DFT results

LiLaVAs2 (Pmmm), biaxially strained by +1.2% in the (100) plane by PBEsol → magnetic moment 0.42 μB/atom
ordered FeSe0.25Te0.75 (P4mm), uniaxially strained by -1.5% along [100] by PBE+D3(BJ) → magnetic moment 0.98 μB/atom
CrI3, two-dimensional (2D) nanosheet, +0.75% in-plane biaxial strain by PBE → magnetic moment 0.75 μB/atom
Li2VSe2 (P-4m2), P-4m2 ordering, 33% unlike pairs by PBEsol → magnetic moment 0.60 μB/atom